Simulation summary

When PtAu5 [Cmmm] (-3.6% biaxial strain in the (100) plane, other dimensions held) is calculated with SevenNet-l3i5 (machine-learned potential) (remark: without LO-TO splitting), the ω_max(Γ) is 162 cm^-1.